With LDA, we obtain for Ga2BiSb (P-4m2) (P-4m2 order with 33% unlike pairs) (remark: doubtful: it includes the strain energy of another functional's geometry) a ΔE relative to the P-4m2 ordered structure (17% unlike pairs) of 0.617 meV per atom.